GGA-PBE predicts that AgNi (R3̄m) (pressure: 1.5 GPa) (remark: doubtful) has a density of states N(E) averaged over approximately E_F ± 0.2 eV of 1.089 states/eV per atom and a spin polarisation near the Fermi level of -57.78 %. GGA-PBEsol predicts that AlGaW₆ (Pm3̄) (+2.4% strain along the [110] axis, no transverse cell relaxation) has a density of states N(E) averaged over approximately E_F ± 0.2 eV of 0.408 states/eV per atom, an E_strained − E_unstrained of 11.69 meV atom⁻¹ and a uniaxial stress σ (positive in tension) of 10.15 GPa. DFT-LDA predicts that Mo₃ZrN₄ (P3̄m1) has a density of states N(E) averaged over approximately E_F ± 0.2 eV of 0.389 states/eV per atom. GGA-PBE predicts that TaFeBa₂O₆ (P4/mmm) (+3% biaxial strain in (001), no Poisson relaxation) (remark: not the ground state) has a density of states N(E) averaged over approximately E_F ± 0.2 eV of 0.222 states/eV per atom, a spin polarisation near the Fermi level of -61.42 %, a largest local magnetic moment (spin contribution) of 3.706 Bohr magnetons and a half-trace of the in-plane stress tensor (compression negative) of 9.384 GPa. SCAN gives PdIr₂ (I4/mmm) (under uniaxial strain of -2% in the [001] direction) a density of states N(E) averaged over approximately E_F ± 0.2 eV of 1.142 states/eV per atom. vdW-DF2 predicts that NiSi (P6₃/mmc) (initial structure: NiAs type) has a density of states N(E) averaged over approximately E_F ± 0.2 eV of 0.511 states/eV per atom and a relative total energy (P213 phase taken as zero) of -105.0 meV atom⁻¹. SCAN gives NbP (P6̄m2) (+1.5% biaxial strain in (0001), no Poisson relaxation) a density of states N(E) averaged over approximately E_F ± 0.2 eV of 0.232 states/eV per atom, a mean Fermi speed of 3.465 10⁵ m/s, an E_strained − E_unstrained of 8.046 meV atom⁻¹ and a half-trace of the in-plane stress tensor (compression negative) of 5.494 GPa. GGA-PBE predicts that Al3Ti2 (R-3m) (remark: doubtful) has a density of states N(E) averaged over approximately E_F ± 0.2 eV of 0.737 states/eV per atom.